First-principles data

V_O–Cl complex near the a-SiO$_2$/a-InGaZnO$_4$ interface, model 2, 1.7 Å into the amorphous SiO2 from interface 1
functional: HSE06
remark: one site in one model; one charge is only metastable; a nearby site is lower; a lower state of another sort isn't counted; this method missed its lab check
thermodynamic transition level ε(+1/0) relative to the valence band maximum of amorphous InGaZnO$_4$: 3.76 eV

O vacancy in the vicinity of the a-InGaZnO$_4$/a-Al$_2$O$_3$ interface, 0.6 Å into the amorphous Al2O3 from interface 1
functional: HISS
remark: one site in one model; one charge is only metastable; a lower structure may be missing; the same calculation in HSE06 missed its lab check
thermodynamic transition level ε(+2/0) relative to the valence band maximum of amorphous InGaZnO$_4$: 5.06 eV

oxygen vacancy with incorporated hydrogen near the interface between amorphous HfO$_2$ and the amorphous InGaZnO$_4$ beneath it, 1.0 Å into the amorphous InGaZnO4 from interface 1
functional: HISS
remark: one site in one model; one charge is only metastable; the passivant doesn't stay bonded at the defect; includes a wider rearrangement of the stack; the same calculation in HSE06 missed its lab check
thermodynamic transition level ε(+3/+2) relative to the valence band maximum of amorphous InGaZnO$_4$: 5.15 eV